First-principles data

Formula; Space group; Theory; Volume per atom [A^3/atom]
orthorhombic Al4 S1 Se1 Si2; Aem2; DFT-HSE06; 23